Within DFT (r2SCAN), the (01-12) surface of TiV2N3 (space group P-3m1) is found to have a work function Φ of 3.2 eV. Ca(BH4)2 (calcium borohydride) (space group P-4n2, #118) was studied in hybrid DFT (HSE06), where its theoretical VBM–CBM gap equals 7.2 eV. The (0001) surface plane of Co1 Ge2 Pd3 (space group P-62m, #189) was studied in DFT (r2SCAN), where its γ_surf equals 1.3 J m⁻². Within PET-MAD, harmonic, on a structure that the potential relaxed and DFT didn't, Ag4NiTe4 (space group P-1) is found to have a MLIP-predicted lowest ω_opt(Γ) (< 0 if imaginary) of 8 1/cm, a ML-potential frequency of the top Gamma-point phonon excluding the LO shift of 225 1/cm, a minimum phonon frequency over cell-doubling q-points with a machine-learned interatomic potential (negative values denote imaginary frequencies) of 4 1/cm, an imaginary soft-mode frequency from an ML potential (most negative value, 0 if none) of 0 1/cm, a phonon ω_max (MLIP) of 225 1/cm and a mean phonon frequency ⟨ω⟩ (MLIP) of 96 1/cm.